{"compound": "zinc-blende GaAs", "space_group": "F-43m", "system": "Ga on As's site next to Ga on As's site, charge +1, spin 1/2, about Cs symmetry, nucleus: As with 4 Ga at 2.44 to 2.47 Å, 4.18 Å from the atom with the most spin, mean of 2 alike", "method": "DD-PBE0 on HSE06 geometries", "remark": "the ground state is unsure; the isotropic part lacks core polarization", "isotropic part of the ⁷⁵As hyperfine interaction [MHz]": 17.7, "axial component T of the As-75 hyperfine tensor (A∥ = a_iso + 2T) [MHz]": 18.7}